When Ba4 O10 Ti3 (I4/mmm) is calculated with r²SCAN, the formation energy is -3.40 eV/atom.
We ran MACE-MPA-0 (machine-learned potential) on Mg1 O1 Pb3 (Pm-3m) and found that its formation energy is -0.29 eV/atom.
We ran r2SCAN+D3(BJ) on Ca2CoO3Br (P4/nmm) and found that its formation energy is -2.40 eV/atom.
We ran HSE06 on Cd1 Ir2 Mo1 (P4/mmm) and found that its formation energy is -0.17 eV/atom.
We ran r²SCAN on Al6 As5 Sb1 (P3m1) and found that its formation energy is -0.55 eV/atom.
We ran LAK on ordered Ti0.5Hf2.5Ta2 (P4/mmm) (remark: doubtful: it includes the strain energy of another functional's geometry) and found that its formation energy is 0.24 eV/atom.
When Mg2LaNi (Cmcm) is calculated with HSE06 (remark: doubtful: it includes the strain energy of another functional's geometry), the formation energy is -0.27 eV/atom.
We ran PET-OMat-S (machine-learned potential) on Nb2 P1 (Pnma) and found that its formation energy is -0.80 eV/atom.
When Rb3KCu2P2 (Pm) is calculated with PET-MAD-S 1.6+D3(BJ) (machine-learned potential), the formation energy is -0.40 eV/atom.
When Cd5BeS3Se3 (P3m1) is calculated with MS1 (remark: doubtful: it includes the strain energy of another functional's geometry), the formation energy is -0.63 eV/atom.
We ran rev-vdW-DF2 on Mo1 S3 Se1 W1 (R3m) and found that its formation energy is -0.91 eV/atom.
We ran PBEsol+D3(BJ) on B2 Ba1 Ga2 O7 (R32) (remark: doubtful: it includes the strain energy of another functional's geometry) and found that its formation energy is -2.29 eV/atom.
We ran OFR2 on Cr5 Ti1 Tl2 (P-4m2) and found that its formation energy is 0.54 eV/atom.
We ran rev-vdW-DF2 on F2 Li2 Pb2 S1 Te1 (P4mm) and found that its formation energy is -1.48 eV/atom.
When HfGe2 (I4/mmm) is calculated with r²SCAN, the formation energy is -0.22 eV/atom.
We ran r2SCAN+rVV10 on Mn2GeBr6 (P-31m) (P-31m order with 33% unlike pairs) and found that its formation energy is -1.21 eV/atom.